DFT results

Hf3TiC2N2 in P-6m2 | vdW-DF-cx | formation enthalpy: -1.32 eV per atom
rhombohedral Ba-Pd-Al-In compound BaPdAlIn in R3m, with the lattice vectors of BaPdZnIn | r2SCAN+SOC | electronic density of states near the Fermi level (within about 0.2 eV): 0.709 states/eV per atom | Fermi-surface average of v_F: 3.998 10⁵ m/s
rhombohedral H4GeNCl3 in R3 | rVV10 (remark: doubtful: it relaxed to a cell whose proportions differ from the given one's by over 8%) | frequency of the lowest Γ-point optical mode (negative values denote imaginary frequencies): 63.16 cm-1
tetragonal Ba-Pd compound Ba2Pd in I4/mmm, with the lattice vectors of Sr2Pd | r²SCAN | calculated electronic band gap: 0.00 eV